DFT results

DD-RSH-CAM gives K replacing Si in sinoite (Si$_2$ON$_2$) a displacement of the K atom from the lattice site (charge +1) of 2.70 Å.